DFT results

According to r2SCAN+rVV10, an O atom (bonded to 3 Ru of the surface) of reacted O3 (split into O (on Ru) and O2 (on Ru)) on (0001) face of ruthenium with 25% of its hcp hollows filled by oxygen in a 2×2 superstructure (adsorbate coverage of 0.99 per nm²) (remark: other products may be lower) has a distance from O to the nearest surface Ru atom of 1.95 Å, a largest O(adsorbate)–Ru(surface) bond distance of 2.01 Å and a vertical position with respect to the top non-H surface atom prior to adsorption of 0.1 Å.